DFT-r2SCAN predicts that MnGa [P21] has a ΔHf of -0.13 eV per atom.
DFT-HSE06 gives Na2Se2O7 [Fdd2] a ΔHf of -1.06 eV per atom. When Na2Se2O7 (phase not stated) is measured, the formation enthalpy is -1322 kJ/mol (single crystal, 298.15 K, calorimetry).
r2SCAN+U gives NaMnAlO3 [R3m] a ΔHf of -2.49 eV per atom.
DFT-r2SCAN predicts that Ti4In3B2 [P-6m2] has a ΔHf of -0.49 eV per atom.
r2SCAN+rVV10 predicts that RhSbTe [Pmn21] (no spin) has a ΔHf of -0.56 eV per atom.
DFT-r2SCAN predicts that CaTiN2 [P4/nmm] (non-spin-polarized) has a ΔHf of -1.64 eV per atom.
DFT-r2SCAN gives Mn4Pt2Cu2N [P4/mmm] a ΔHf of -0.49 eV per atom.
DFT-r2SCAN predicts that sillimanite (Al2SiO5) [Pnma] has a ΔHf of -3.20 eV per atom. In the lab, it shows a formation enthalpy of -3.381 eV/atom (sillimanite, 291 K).
DFT-r2SCAN predicts that Co2BeGe [P-6m2] has a ΔHf of 0.13 eV per atom.
DFT-r2SCAN gives Ba2LuO3(O2) [P21/c] a ΔHf of -2.68 eV per atom.
OFR2 predicts that MnCu2 [I4/mmm] has a ΔHf of 0.06 eV per atom.
DFT-HSE06 predicts that SrMn3HfN5 [Cmcm] has a ΔHf of -0.71 eV per atom.
DFT-r2SCAN gives Co2B (dicobalt boride) [Immm] (non-spin-polarized) a ΔHf of 0.11 eV per atom.
DFT-PBEsol predicts that Ti5Co2AgC5 [Pmma] has a ΔHf of -0.58 eV per atom.
DFT-r2SCAN predicts that Co3Ir4Sb [P4/mmm] has a ΔHf of 0.08 eV per atom.
r2SCAN+rVV10 predicts that CuRuS3 [R-3c] has a ΔHf of -0.28 eV per atom.
r2SCAN+U gives LaMnRhO4 [P-1] a ΔHf of -2.32 eV per atom.
DFT-r2SCAN predicts that Tl5PbSi3 [P21/m] has a ΔHf of 0.03 eV per atom.
DFT-r2SCAN predicts that BaWF8 [P21/c] has a ΔHf of -3.31 eV per atom.
r2SCAN+U predicts that YMnO2(BO3) [P3c1] has a ΔHf of -2.80 eV per atom.
DFT-r2SCAN predicts that Li4Mg3HgHf2O10 [C2] has a ΔHf of -2.67 eV per atom.
r2SCAN+rVV10 predicts that LiScTe2 [P-3m1] has a ΔHf of -1.40 eV per atom.
r2SCAN+rVV10 predicts that CuWNO6 [P-1] has a ΔHf of -1.26 eV per atom.
DFT-r2SCAN gives AgCuO2 [C2/m] a ΔHf of -0.48 eV per atom.
vdW-DF3-opt2 predicts that MgAl2SbAsSe4 [R3m] has a ΔHf of -0.74 eV per atom.
r2SCAN+rVV10 gives Bi4Fe2O9 [P1] a ΔHf of -1.39 eV per atom.
r2SCAN+rVV10 gives Cs2AgAlAs2 [P42/m] a ΔHf of -0.57 eV per atom.
DFT-r2SCAN gives FeScAlVN4 [R3m] a ΔHf of -1.17 eV per atom.
DFT-r2SCAN predicts that InVO4 (indium vanadate) [C2/m] has a ΔHf of -2.15 eV per atom.
DFT-r2SCAN gives CsGeI3 (cesium germanium triiodide) [P212121] a ΔHf of -0.92 eV per atom.
r2SCAN+rVV10 gives NiAuSn2Bi4 [P3m1] (non-spin-polarized) a ΔHf of -0.06 eV per atom.
r2SCAN+U predicts that Mn2InF5 [P21] has a ΔHf of -2.59 eV per atom.